Calculated properties

BiSrKTeO6 (Pc, no. 7) by r²SCAN => density 6.35 g/cm³, cohesive energy 4.23 eV/atom
AuLa2NaO6 (P21/c, no. 14) by r²SCAN => density 7.26 g/cm³, energy above competing phases 16 meV/atom, cohesive energy 5.17 eV/atom
PbHg3Ti4O12 (Im-3) by r²SCAN => volume 11.6 Å³/atom
Y2SbTe4 (Cmcm, no. 63) by r²SCAN => root-mean-square Fermi velocity 11.86 10⁵ m/s, plasma frequency along a 5.95 eV, plasma frequency along b 0.63 eV, plasma frequency along c 6.10 eV, difference between the highest and the lowest plasma frequency in r2SCAN 5.47 eV